DFT results

With LAK on r2SCAN geometries, we obtain for InAs (F-43m) at a substitutional Sn doping level of 5.6×10²⁰ cm⁻³ (As-site dopant fraction x = 3.12%) (periodic doping, neutral charge state, lattice vectors held at pristine r2SCAN+rVV10 values, SOC off) (remark: not checked against measurements) a valence band maximum minus Fermi energy for the pristine crystal with an equal number of holes in the rigid-band picture of 0.176 eV and a g(E_F) of the undoped host in the rigid-band model at equal hole concentration of 4.9e+21 per eV per cm³.
Calculations on adsorbed AlI3 on IrAl(110) (mixed Al/Ir termination, Al precoverage 3.9 nm⁻²) (in-plane cell area 1.02 nm²) with rev-vdW-DF2 (remark: it may split as it lands) yield a Bader net charge Q_ads of -1.17 e, a change in work function due to adsorption of 0.58 eV and a highest unscaled harmonic adsorbate frequency ω_max of 360 1/cm.
Calculations on an O atom (neighbours Ga at 1.86 Å (which has 4 O), In at 2.06 Å (5 O), In at 2.15 Å (5 O)) in amorphous In-Ga-Zn-O (In:Ga:Zn = 1:4:1) (pristine, quenched model 1, 1 eV broadening, energies calibrated against the measured ZnO peak) with LAK with a full core hole on r2SCAN geometries (remark: such values missed their lab check; a learned potential made the glass) yield an O K-edge absorption threshold (taken at a cross-section of 0.25 Mb) of 531.98 eV, a center of gravity of the O K-edge absorption from 528 to 548 eV of 538.60 eV, a 1st peak energy in O K-XANES (of 3 peaks) of 533.5 eV, a position of the 2nd of 3 oxygen K-edge absorption peaks of 536.5 eV and a position of the 3rd of 3 oxygen K-edge X-ray absorption peaks of 547.2 eV.
Calculations on the point defect Pt_{Zr} in monoclinic ZrO2 (P21/c, no. 14) (M_tot = 1 μ_B at q = -1, M_tot = 0 μ_B at q = -2, metastable state at q = -1) with HISS (remark: one charge is never the lowest (negative U); the host also self-traps holes; such values missed their lab check) yield a classical (Franck-Condon) emission energy for radiative hole capture at charge -2 of 1.78 eV and a vertical photoionisation energy for hole release from charge state -1 of 3.99 eV.
With RPBE + harmonic transition-state theory on rescaled r2SCAN geometries and vibrations, we obtain for S migration by the interstitial mechanism in WSi2 (I4/mmm) (in the fastest direction, within the (001) plane, under 1 bar of S2, as if the solution stayed dilute and no compound formed) (remark: not checked against measurements) a log₁₀[Φ/(atoms m⁻¹ s⁻¹)] at 100 °C of -81.5, a log₁₀[Φ/(atoms m⁻¹ s⁻¹)] at 400 °C of -37.5 and a log₁₀[Φ/(atoms m⁻¹ s⁻¹)] at 800 °C of -17.1.
Calculations on HCO adsorbed on (111)-oriented iridium after prior adsorption of 1.9 C₅H₅ groups per nm² (in-plane cell area 1.61 nm²) with RPBE//rev-vdW-DF2 (remark: the same calculation in rev-vdW-DF2 missed its lab check on clean surfaces; the layer has a lower arrangement that the search missed; the clean surface's cell may differ in width) yield a change in adsorbate binding energy from the clean surface (positive = weakened, negative = strengthened) of 0.17 eV.
Calculations on sphalerite-structure GaN:(Mg,Ge) with 8.33 at.% Mg and 8.33 at.% Ge relative to all cations (zero stress, one Ga40Mg4Ge4N48 special quasirandom structure (SQS)) with r2SCAN+rVV10 (remark: not checked against measurements) yield an a-axis lattice constant of 4.499 Å.
Calculations on an ordered monolayer of the phosphonic acid C11H26NO3P (R-PO(OH)2 → RPO3H* + H*, R = 11-aminoundecyl, H* on a surface anion) on bare (10-10)-oriented AlN surface (grafting density 2.59 molecules/nm², 2 per simulation cell) with r2SCAN+rVV10 on rev-vdW-DF2 geometries (remark: not checked against measurements; protons moved, so the layer isn't quite the equation's product) yield a per-molecule reaction energy ΔE_r (from the uncoated surface and gaseous reactant, ΔE_r < 0 favorable) of -7.70 eV.